DFT results

Calculations on SrPd [R-3m] with r2SCAN yield a DOS within ~0.2 eV of EF of 0.704 states/eV per atom.
With LDA, we obtain for Ti2Ag [I4/mmm] a DOS within ~0.2 eV of EF of 0.747 states/eV per atom and a mean magnitude of the group velocity on the Fermi surface of 3.217 10⁵ m/s.
With mBEEF, we obtain for NbMo [Cmm2] a DOS within ~0.2 eV of EF of 0.655 states/eV per atom.
Calculations on ZrOsGe [P-62m] with HSE06 yield a DOS within ~0.2 eV of EF of 0.378 states/eV per atom.
With LDA, we obtain for LaPtSb [P6_3mc] a DOS within ~0.2 eV of EF of 0.292 states/eV per atom.
Calculations on Ag4CuSi [P4/mmm] with r2SCAN+SOC yield a DOS within ~0.2 eV of EF of 0.348 states/eV per atom.
Calculations on MnFe2Ni3 [P2/m] with r2SCAN (remark: doubtful: it relaxed to a cell whose proportions differ from the given one's by over 8%) yield a DOS within ~0.2 eV of EF of 0.545 states/eV per atom, a spin polarisation of the electronic states near the Fermi level of -51.67 % and a maximum site-projected spin moment of 3.643 μB.
Calculations on Rh3PdGa2 [P-3m1] with optB88-vdW+SOC yield a DOS within ~0.2 eV of EF of 0.669 states/eV per atom.
With r2SCAN+SOC, we obtain for W8Hg [I4/mmm] a DOS within ~0.2 eV of EF of 0.529 states/eV per atom.
With r2SCAN+rVV10, we obtain for MnLi5 [Cmmm] (remark: not the ground state) a DOS within ~0.2 eV of EF of 0.481 states/eV per atom, a spin polarisation of the electronic states near the Fermi level of -17.93 % and a maximum site-projected spin moment of 4.659 μB.
Calculations on ScZrTi2As2 [I4mm] with TM yield a DOS within ~0.2 eV of EF of 0.713 states/eV per atom.
With r2SCAN+SOC, we obtain for VMo2W3 [P4/mmm] (on the lattice of VNb2W3) a DOS within ~0.2 eV of EF of 0.445 states/eV per atom.
With HSE03, we obtain for Mg3ZnN [Pm-3m] a DOS within ~0.2 eV of EF of 0.279 states/eV per atom.
Calculations on Mo6IrAl [P4/mmm] with LDA yield a DOS within ~0.2 eV of EF of 0.786 states/eV per atom.
With HSE06, we obtain for Hf2Ti2CN3 [P-3m1] (on the lattice of Hf2Zr2CN3) a DOS within ~0.2 eV of EF of 0.236 states/eV per atom.
With HSE06, we obtain for Pd4Au [Immm] (+0.5% (010) biaxial strain) a DOS within ~0.2 eV of EF of 0.931 states/eV per atom.